Computed values

When hexagonal praseodymium trihydroxide is calculated with r2SCAN meta-GGA, the maximum Brillouin figure of merit n⁷p²/(ρv) is 59.3 10⁻⁹ m² s/kg, the mean refractive index change per unit pressure is 5.94 10⁻³ per GPa and the largest longitudinal-mode acousto-optic figure of merit is 2.44 10⁻¹⁵ s³/kg.